Calculations on the Pb₅SSe₂Te₂ (010) surface (R3m) (4.4 Å thick film) with DFT-PBEsol yield an ionization energy of 4.79 eV. Calculations on the wurtzite CdS (112̄0) surface (4.1 Å thick film) with HSE06@PBE yield an ionization energy of 6.81 eV. In the lab, CdS (P63mc) shows an ionisation energy of 7.21 eV.